Simulation summary

Crystal & Symmetry & Method & Result \\
\hline
Cu6SnO8 & Fm-3m, No. 225 & r²SCAN+U & principal EFG component Vzz at the O site -3.24 ×10²¹ V/m²; O-site field-gradient asymmetry parameter 0.42; unsigned quadrupole coupling constant (QCC) of O 2.01 MHz; maximum oxygen nuclear quadrupole resonance (NQR) frequency 0.582 MHz \\
ScIr3B3 & P63/m & r2SCAN & principal EFG component Vzz at the Sc site 1.00 ×10²¹ V/m²; Sc-site field-gradient asymmetry parameter 0.00; unsigned quadrupole coupling constant (QCC) of Sc 5.30 MHz; maximum scandium nuclear quadrupole resonance (NQR) frequency 1.14 MHz; principal EFG component Vzz at the B site -0.67 ×10²¹ V/m²; B-site field-gradient asymmetry parameter 0.34 \\
Nb2Ru3Zn & Cmmm, No. 65 & r2SCAN & principal EFG component Vzz at the Nb site 1.94 ×10²¹ V/m²; Nb-site field-gradient asymmetry parameter 0.66; unsigned quadrupole coupling constant (QCC) of Nb 15.0 MHz; maximum niobium nuclear quadrupole resonance (NQR) frequency 2.40 MHz; principal EFG component Vzz at the Zn site -1.74 ×10²¹ V/m²; Zn-site field-gradient asymmetry parameter 0.81 \\
TbPuPBr2 & P3m1, No. 156 & r²SCAN+rVV10 & principal EFG component Vzz at the P site 0.04 ×10²¹ V/m² \\
La2Cu2Ag & Cmmm, No. 65 & r2SCAN & principal EFG component Vzz at the La site -4.27 ×10²¹ V/m²; La-site field-gradient asymmetry parameter 0.81; unsigned quadrupole coupling constant (QCC) of La 21.3 MHz; maximum lanthanum nuclear quadrupole resonance (NQR) frequency 4.24 MHz; principal EFG component Vzz at the Cu site 4.95 ×10²¹ V/m²; Cu-site field-gradient asymmetry parameter 0.05 \\
CuTi3V2(PO4)6 & P1, No. 1 & r²SCAN+U & principal EFG component Vzz at the Cu site 27.4 ×10²¹ V/m²; Cu-site field-gradient asymmetry parameter 0.05; unsigned quadrupole coupling constant (QCC) of Cu 146 MHz; maximum copper nuclear quadrupole resonance (NQR) frequency 72.8 MHz \\
K2InCl5·H2O & Pnma & r2SCAN & principal EFG component Vzz at the H site 3.57 ×10²¹ V/m²; H-site field-gradient asymmetry parameter 0.14; unsigned quadrupole coupling constant (QCC) of H 0.247 MHz; maximum hydrogen nuclear quadrupole resonance (NQR) frequency 0.194 MHz \\
Rb2MnBr4 & I4/mmm & r²SCAN+U+rVV10 & principal EFG component Vzz at the Rb site -1.03 ×10²¹ V/m²; Rb-site field-gradient asymmetry parameter 0.00; unsigned quadrupole coupling constant (QCC) of Rb 3.32 MHz; maximum rubidium nuclear quadrupole resonance (NQR) frequency 1.66 MHz; principal EFG component Vzz at the Mn site -1.28 ×10²¹ V/m²; Mn-site field-gradient asymmetry parameter 0.00 \\
LiRh3Si2 & P-3m1, No. 164 & r2SCAN & principal EFG component Vzz at the Li site -0.03 ×10²¹ V/m²; principal EFG component Vzz at the Si site 1.42 ×10²¹ V/m²; Si-site field-gradient asymmetry parameter 0.00 \\
VCo2Pt6 & C2/m & r2SCAN & principal EFG component Vzz at the V site -2.71 ×10²¹ V/m²; V-site field-gradient asymmetry parameter 0.50; unsigned quadrupole coupling constant (QCC) of V 3.41 MHz; maximum vanadium nuclear quadrupole resonance (NQR) frequency 0.711 MHz; principal EFG component Vzz at the Co site -2.30 ×10²¹ V/m²; Co-site field-gradient asymmetry parameter 0.52 \\
Ca(NH3BH3)2(BH4)2 & Aea2 & r²SCAN+rVV10 & principal EFG component Vzz at the Ca site 0.81 ×10²¹ V/m²; Ca-site field-gradient asymmetry parameter 0.69; unsigned quadrupole coupling constant (QCC) of Ca 0.796 MHz; maximum calcium nuclear quadrupole resonance (NQR) frequency 0.162 MHz; principal EFG component Vzz at the N site -2.55 ×10²¹ V/m²; N-site field-gradient asymmetry parameter 0.18 \\
TlFe2S3 & P2_1/m, No. 11 & r2SCAN & principal EFG component Vzz at the Tl site -3.40 ×10²¹ V/m²; Tl-site field-gradient asymmetry parameter 0.64; principal EFG component Vzz at the Fe site 3.25 ×10²¹ V/m²; Fe-site field-gradient asymmetry parameter 0.46 \\